First-principles data

| Crystal | Symmetry | Case | Theory | Cleavage energy Ecl [J/m^2] |
|---|---|---|---|---|
| Hf2ZrTiS8 | Pm, #6 | two-dimensional (2D) nanosheet, 2 layers | rev-vdW-DF2 | 0.35 |